Calculated properties

At the LC-ωPBE level, Ca2InIO6 (#146) shows a calculated lowest direct band-gap energy E_dir of 8.022 eV, a polycrystalline shear modulus in the Voigt-Reuss-Hill approximation of 32.49 GPa, a polycrystalline Young's modulus (Hill) of 85.63 GPa, a stiffness matrix element C11 of 129.6 GPa, a stiffness matrix element C12 of 58.53 GPa and a stiffness matrix element C13 of 55.45 GPa.
At the SCAN level, B2 RhAl shows a near-Fermi-level density of states (DOS, window half-width ≈ 0.2 eV) of 0.239 states/eV per atom and an average v_F of 6.034 10⁵ m/s.
According to HSE06, MnZn5 (#65) has a K_0 of 64 GPa.
At the HISS level, MgAl3 (#139) (cell parameters taken from VAl3) shows a lowest zone-centre optic mode frequency (negative when imaginary) of 240.1 cm⁻¹.
According to r2SCAN, V2Co3 (I4/mmm) (at 16 GPa) has a volume strain ε_V of -6.242 %.
According to LDA, Pb2Zn2Se3Te (#8) has a hole effective mass (harmonic mean over directions) of 0.765 m_0.
At the optB88-vdW level, Ti5Ta (#65) shows a calculated VBM–CBM gap of 0.00 eV.
According to HSE06, PNO (#81) (remark: doubtful: it includes the strain energy of another functional's geometry) has a total-energy difference E − E_I212121 of 111.5 meV/atom.
According to PBEsol, PbV2O6 (#12) has a mean atomic volume of 15.7 Å^3/atom.
At the r2SCAN level, SrSF (#12) shows a ΔE_f of -2.94 eV/atom.
According to PBEsol, PtNi2Co3 (P4/mmm) has a speed of sound (shear waves, polycrystal) of 3.168 km s⁻¹ and a Debye temperature from elastic wave velocities of 467.8 K.
According to r2SCAN, Cu4MnSe4 (#121) has a ΔE_f of -0.35 eV/atom.
At the SOGGA level, SrHgSi (#194) (+0.8% uniaxial strain parallel to [0001]) (remark: without LO-TO splitting) shows a highest optical phonon frequency at Γ of 274 cm⁻¹.
According to SevenNet-l3i5+D3(BJ) (machine-learned potential), MgSnN2 (#8) has a mean atomic volume of 14.0 Å^3/atom.
According to rVV10, SnGeSb2Se5 (#160) has a stiffness matrix element C44 of 8.82 GPa and a Poisson's ratio from the Hill-averaged bulk and shear moduli of 0.336.
According to r2SCAN+D3(BJ), InS3 (#1) has a CBM effective mass of 0.42 m_0.
According to PBEsol, Y2Pd2O5 (#84) has a CBM effective mass of 1.38 m_0.
According to TM, Ca2Co3Au (#166) ((10-10) biaxial strain, ε = +2%) has a magnetization M of 0.64 μ_B/atom.
According to PET-OMAD-S (machine-learned potential), In4NP3 (R3m) has a mean atomic volume of 22.8 Å^3/atom.
At the SevenNet-l3i5 (machine-learned potential) level, Y6SbO12 (R-3) (remark: without LO-TO splitting) shows a highest optical phonon frequency at Γ of 584 cm⁻¹.
At the rVV10 level, TlVF6 (#166) (remark: doubtful) shows a CBM effective mass of 2.51 m_0.
According to rev-vdW-DF2, CaZr2Ni2 (I4/mmm) (on the lattice of CaZr2Ir2) has a near-Fermi-level density of states (DOS, window half-width ≈ 0.2 eV) of 0.859 states/eV per atom.
At the HSEsol level, C16 RhZr2 shows a mean atomic volume of 19.4 Å^3/atom.
According to r2SCAN+rVV10, V4Si3GeS4 (#121) has a calculated VBM–CBM gap of 0.00 eV.